First-principles data

Within PBEsol, a monoclinic Mo2TaSi6(110) slab (C2/m) (8.5 Å slab) is found to have a calculated bandgap of 0.00 eV. Within HSE06+D3, In5GaSe3S3 (Cm) is found to have a calculated bandgap of 1.55 eV. a cubic AlAu4(001) slab (P213) (10.4 Å slab) was studied in HSE06, where its calculated bandgap equals 0.00 eV. In the lab, bulk AlAu4 (P213) shows a band gap of 0 eV (a metal, no gap). a tetragonal CuAg9(101) slab (P4/mmm) (11.3 Å slab) was studied in BEEF-vdW, where its calculated bandgap equals 0.00 eV.